RPBE gives an O_3≡Si• defect near the SiO2/Si(001) interface (model 3) (3.6 Å into the amorphous SiO2 from interface 2, total charge 0, reaction: Si-H + H2O → Si-OH + H2) (remark: one path at one site in one model; not checked against measurements) a forward reaction barrier of 1.41 eV, a reverse barrier of 2.08 eV and a reaction energy of -0.66 eV.

HISS predicts that Si dangling-bond defect of the Si_2O≡Si type near the interface of HfO2 on Si(001) (0.4 Å into the Si from interface 1, the upper (001) face of Si against HfO2, total charge -1, reaction: Si-H + H in a bond of the channel → bare Si + H2) (remark: one path at one site in one model; the bonds that change differ from those named; the same calculation in HSE06 missed its lab check) has a forward reaction barrier of 1.31 eV, a reverse barrier of 0.66 eV and a reaction energy of 0.65 eV.

HISS gives a Si dangling bond (backed by two Si and one Ge, a model of the Pb1 centre) near the interface of SiO2 on Si0.75Ge0.25(001) pseudomorphic to Si (1.0 Å into the Si0.75Ge0.25 from interface 1, total charge 0, reaction: Si-H + HCl → Si-Cl + H2) (remark: one path at one site in one model; not checked against measurements) a forward reaction barrier of 1.34 eV, a reverse barrier of 1.04 eV and a reaction energy of 0.30 eV.

HISS gives an interfacial Ge dangling bond (Si₂Ge back-bonds) at SiO2 on unstrained Si0.5Ge0.5(001) (0.9 Å into the Si0.5Ge0.5 from interface 1, total charge 0, reaction: Ge-H + H2O → Ge-OH + H2) (remark: one path at one site in one model; not checked against measurements) a forward reaction barrier of 2.40 eV, a reverse barrier of 1.02 eV and a reaction energy of 1.38 eV.